formula; symmetry; method; ΔEf [eV per atom]
hafnium(IV) nitride (Hf3N4); #12; r2SCAN+rVV10; -1.94
Ca4NiHf3O12; P-1; r2SCAN+U; -3.22
V3TlS6; #8; DFT-r2SCAN; -1.01
PaYO4; #227; DFT-r2SCAN; -4.00
Al3In3SiS8; #5; r2SCAN+rVV10; -0.94
NbZrLiN3; #63; DFT-PBEsol; -1.35
AlGaZnNi3; #38; DFT-r2SCAN; -0.44
FeAlGe2O7; P-1; r2SCAN+U; -2.17